{"compound": "monoclinic HfO2(-111) hydroxylated to 2.3 bridged and 2.3 terminal OH groups/nm²", "system": "Cl atom (bonded to Si) of intact adsorbed SiCl2, at a coverage of 0.76/nm²", "method": "PBEsol ΔSCF on r2SCAN+rVV10 geometries", "remark": "its lab check passed, but had no case like this; at best metastable, as a reacted form is lower", "Cl 2p3/2 binding energy (referenced to the vacuum level of the adsorbate-free surface, calibrated to one measured line) [eV]": 203.76}
{"compound": "B-Nb2O5", "space_group": "C2/c", "system": "Ce on Nb's site", "method": "DD-RSH-CAM", "remark": "less sure for a partly filled d or f shell; not checked against measurements", "(+3/−1) CTL above the VBM [eV]": 1.82, "(+3/−1) CTL below the CBM [eV]": 3.00, "(−1/−2) CTL above the VBM [eV]": 4.03, "(−1/−2) CTL below the CBM [eV]": 0.78}
{"compound": "an O vacancy holding one H in amorphous In-Ga-Sn oxide (In:Ga:Sn = 1:1:1)", "system": "mean over sites", "method": "r2SCAN", "remark": "a learned potential made the glass; not checked against measurements; the RPA puts such levels lower in energy; some of its traps are shallow in r2SCAN, and may ionise in a larger cell; at some sites another trap is over 1 eV lower", "(+1/−1) CTL below the CBM [eV]": -0.90, "E_C − ε(+1/-1) after any downhill hop in each charge state [eV]": -1.04}
{"compound": "reaction Rh(CH2CHCHCH2)(Cp)* → Rh(Cp)* + CH2CHCHCH2* on Rh(100)", "method": "rev-vdW-DF2", "remark": "this method missed its lab check; it probably has a faster way to split", "saddle-point energy with respect to the gaseous reactant [eV]": -3.31}
{"compound": "wurtzite ZnO", "space_group": "P63mc", "system": "Tc on Zn's site, charge +3, spin 1, about C3v symmetry", "method": "PBEsol on HSE06 geometries", "total net spin on oxygen atoms [electrons]": 0.52, "total net spin on technetium atoms [electrons]": 1.38, "total net spin on zinc atoms [electrons]": 0.10}
{"compound": "gas-phase ion-pair formation e⁻ + WF6(thf) → WF6⁻ + THF⁺ + e⁻", "system": "thf: tetrahydrofuran", "method": "r2SCAN-D4//ωB97X-D3(BJ)", "remark": "not checked against measurements", "thermochemical threshold E_th(0 K) [eV]": 6.50}
{"compound": "TaAs (tantalum arsenide)", "space_group": "I41md", "system": "unsupported (001) film with a thickness of 1.17 nm, made, non-symmetric slab, 8 layers of atoms, tantalum-terminated upper face decorated with ordered oxygen adatoms at an areal density of 8.4 nm⁻²", "method": "PBEsol on rescaled r2SCAN geometries", "remark": "this method missed its lab check on elements' work functions", "average work function of the top and bottom surfaces [eV]": 5.11}
{"compound": "Hf (hafnium)", "space_group": "P63/mmc", "system": "[10-10] tensile deformation with full transverse and shear relaxation", "method": "r2SCAN", "remark": "not checked against measurements; approximate; only a few wavevectors were tested", "σ_true at first loss of stability (by phonon softening) [GPa]": 8.23, "nominal tensile strain at the onset of instability [%]": 6.3}
{"compound": "atomic H adsorbed on Ru/Si-terminated CsCl-type RuSi(110) precovered with 2.1 tmm per nm²", "system": "0.97 nm² cell, tmm: trimethylenemethane", "method": "rev-vdW-DF2", "shortest adsorbate-to-substrate H–Ru bond distance [Å]": 1.64}
{"compound": "GaAs (gallium arsenide)", "system": "N–Ga defect pair (N_As–Ga_As), q = -1, point group Cs", "method": "PBEsol at r2SCAN's lattice", "remark": "the cell may be too small", "⟨d(N–Ga)⟩ (defect N, 4 neighbors, 64-site cell, 1 k-point) [Å]": 2.060}
{"compound": "the reaction Al(CH3)2Cl* → Al(CH3)Cl* + CH3* on Al-terminated Ni2Al3(10-11)", "method": "r2SCAN+rVV10//rev-vdW-DF2", "remark": "the same calculation in rev-vdW-DF2 missed its lab check", "activation energy from the adsorbed reactant [eV]": 0.25, "saddle-point energy with respect to the gaseous reactant [eV]": -1.59}
{"compound": "CH3C(O)CHCHCHCH on the (111) surface of platinum", "method": "rev-vdW-DF2", "shortest adsorbate-to-substrate C–Pt bond distance [Å]": 2.04, "maximum C-C bond length within the adsorbate [Å]": 1.51, "length of the C–O bond in the adsorbed state [Å]": 1.23}
{"compound": "clean (100) surface of copper", "system": "Cl atom (bonded to 4 Cu of the surface) of reacted SiH2Cl2 (split into ClH2Si (on Cu) and Cl (on Cu)), at a coverage of 0.99/nm²", "method": "PBEsol ΔSCF on r2SCAN+rVV10 geometries", "remark": "its lab check passed, but had no case like this; other products may be lower", "Cl 2p3/2 core-level binding energy relative to E_F (calibrated against one experimental peak) [eV]": 198.76}
{"compound": "gas-phase protolytic ligand exchange Si(CH3)3(N(CH3)2) + HBr → SiBr(CH3)2(N(CH3)2) + CH4", "method": "transition-state theory with Eckart tunneling on ωB97M-V//ωB97X-D3(BJ)", "remark": "this method missed its lab check on rates", "log10 of the per-collision reaction probability at 100 °C in the high-pressure limit": -20.3, "log10 of the per-collision reaction probability at 200 °C in the high-pressure limit": -17.0, "log10 of the per-collision reaction probability at 300 °C in the high-pressure limit": -14.9, "log10 of the per-collision reaction probability at 400 °C in the high-pressure limit": -13.4}
{"compound": "O_i near the interfaces of the HfO2/SiO2/Si(110) stack", "system": "2.3 Å into the amorphous HfO2 from interface 3, the second interface of SiO2 with HfO2, bonded to 3 Hf + 1 O at charge 0, bonded to 2 Hf at charge -2, Fermi level at the VBM of Si, against O2 molecules", "method": "r2SCAN", "remark": "one site in one model; not checked against measurements", "E_f (q = 0) [eV]": 0.58}
{"compound": "gallium zinc oxide (amorphous, 1 Ga per 2 Zn)", "system": "O atom (bonded to 1 Ga and 2 Zn; 2.87 Å from the defect) at an O vacancy holding two H (charge 0; as two H on metals; the missing O was bonded to 1 Ga and 3 Zn; nearest metals Ga at 1.7 Å, Zn at 2.2 Å, Zn at 2.4 Å, Zn at 2.5 Å and Zn at 3.3 Å)", "method": "r2SCAN", "remark": "such values missed their lab check; a learned potential made the glass; includes a lasting rearrangement of the glass", "¹⁷O C_Q [MHz]": 4.70, "quadrupolar asymmetry": 0.32}